DFT results

- reaction C2H6* → 2 CH3* on Al/Cu-terminated η2-CuAl(001) (axes b < c < a): RPBE//rev-vdW-DF2 (remark: the reactant is unbound in this method, so this means little) activation energy from the adsorbed reactant 2.28 eV
- reaction Mo(cyclo[CCHCHCHCH])* → Mo* + cyclo[CCHCHCHCH]* on Mo/Si-terminated tetragonal MoSi2(110): rev-vdW-DF2 (remark: this method missed its lab check; DFT didn't follow the whole path) activation energy from the adsorbed reactant 1.90 eV
- HCOOH* → HCOO* + H* on Ru(0001) with 1.3 chd per nm², 1.59 nm² cell, chd: 1,3-cyclohexadiene: RPBE//rev-vdW-DF2 (remark: the search may have missed a lower arrangement of the layer) activation energy from the adsorbed reactant 0.24 eV, activation barrier for the back reaction starting from separately adsorbed products 1.20 eV
- reaction AlCpI* → Al(Cp)* + I* on Al-terminated NiAl(100): r2SCAN+rVV10//rev-vdW-DF2 (remark: the same calculation in rev-vdW-DF2 missed its lab check; an adsorbate's ring lies on the surface, and has nearly left its metal) activation energy from the adsorbed reactant 0.17 eV
- SiH₂I₂* → SiHI₂* + H* on Co/Si-terminated CoSi(100) with 3.2 Me-amd per nm², 1.56 nm² cell, Me-amd: N,N'-dimethylacetamidinate: optB88-vdW//rev-vdW-DF2 (remark: the same calculation in rev-vdW-DF2 missed its lab check on clean surfaces' barriers; it may split as it lands; the layer has a lower arrangement that the search missed; the barrier may be too low, as DFT didn't follow the whole path) activation energy from the adsorbed reactant 0.79 eV
- the reaction HCOOH* → HCO* + OH* on Mo(110) precovered with 2.7 CH2CHCH2 per nm², 1.12 nm² cell: rev-vdW-DF2 (remark: this method missed its lab check on clean surfaces' barriers) activation energy from the adsorbed reactant 0.32 eV
- CFO* → CF* + O* on Ir(100): optB88-vdW//rev-vdW-DF2 (remark: the same calculation in rev-vdW-DF2 missed its lab check) activation energy from the adsorbed reactant 0.78 eV
- reaction Rh(CH2CHCHCH2)(Cp)* → Rh(Cp)* + CH2CHCHCH2* on Rh(111) precovered with 5.7 NH per nm², supercell area of 1.57 nm²: r2SCAN+rVV10//rev-vdW-DF2 (remark: the same calculation in rev-vdW-DF2 missed its lab check on clean surfaces' barriers; an adsorbate's ring lies on the surface, and has nearly left its metal; an adsorbed state may be short-lived; the barrier may be too high, as the path starts above the reactants' lowest state; the saddle has no imaginary mode on a rigid slab; DFT didn't follow the whole path; the slab's lower magnetic state isn't used) activation energy from the adsorbed reactant 1.00 eV
- surface step Zr(CH₃CH(CH₂)CH₃)Cl₃* → ZrCl₃* + CH₃CH(CH₂)CH₃* on ZrAl₃(110) (D023 structure, Al-terminated): RPBE//rev-vdW-DF2 activation energy from the adsorbed reactant 0.39 eV
- the reaction SiH3CH3* → SiH2CH3* + H* on Si-terminated Mo3Si(110) precovered with 11.1 C per nm², 1.35 nm² cell: r2SCAN+rVV10//rev-vdW-DF2 (remark: the same calculation in rev-vdW-DF2 missed its lab check on clean surfaces' barriers; the surface itself rearranges; the layer rearranges into a lower form than its reference; an adsorbed state may be short-lived; it may split as it lands; the layer has a lower arrangement that the search missed; counts from the reactant's rearranged layer; may include a further rebuilding of the surface) activation energy from the adsorbed reactant 0.43 eV
- the reaction SiH3CH3* → CH3* + SiH3* on Si-terminated PtSi(011) (axes b < a < c) precovered with 4.4 PF3 per nm², 1.58 nm² cell: r2SCAN+rVV10//rev-vdW-DF2 (remark: the same calculation in rev-vdW-DF2 missed its lab check on clean surfaces' barriers; the layer rearranges into a lower form than its reference; counts from the reactant's rearranged layer; the search may have missed a lower arrangement of the layer) activation energy from the adsorbed reactant 1.08 eV
- the reaction cyclo[CCHCHCHCH]* → CHCHCHCHC* on Si/Ti-terminated C54-TiSi2(131) (axes a < b < c): RPBE//rev-vdW-DF2 activation energy from the adsorbed reactant 1.75 eV
- reaction Ni(CO)₄* → Ni(CO)₃* + CO* on Ni/Si-terminated NiSi(111) precovered with 3.5 CH₃ per nm², supercell area of 1.16 nm²: rev-vdW-DF2 (remark: this method missed its lab check on clean surfaces' barriers; the layer rearranges into a higher form than its reference, and a lower one may exist) activation energy from the adsorbed reactant 0.42 eV, E_TS relative to the gas-phase reactant 0.06 eV
- Si₃H₈* → SiH₃SiH₂* + SiH₃* step on Si-terminated tetragonal-phase WSi₂(112) at a CH₃ pre-coverage of 4.8 nm⁻², supercell area of 1.24 nm²: RPBE//rev-vdW-DF2 (remark: the barrier may be too high, as the path starts above the reactants' lowest state; the layer rearranges into a higher form than its reference, and a lower one may exist; DFT didn't follow the whole path; the reactant is unbound in this method, so this means little) activation energy from the adsorbed reactant 2.62 eV
- reaction Hf(N(CH3)2)2(NH2)(Cp)* → Hf(N(CH3)2)2Cp(NH)* + H* on Hf/N-terminated HfN(100): optB88-vdW//rev-vdW-DF2 (remark: the same calculation in rev-vdW-DF2 missed its lab check; the barrier may be too low, as DFT didn't follow the whole path) activation energy from the adsorbed reactant 0.90 eV
- Ta(CH₃O)₄(NH₃)* → Ta(CH₃OH)(CH₃O)₃(NH₂)* on the N-terminated ε-TaN(101̄1) surface: r2SCAN+rVV10//rev-vdW-DF2 (remark: the same calculation in rev-vdW-DF2 missed its lab check) activation energy from the adsorbed reactant 1.09 eV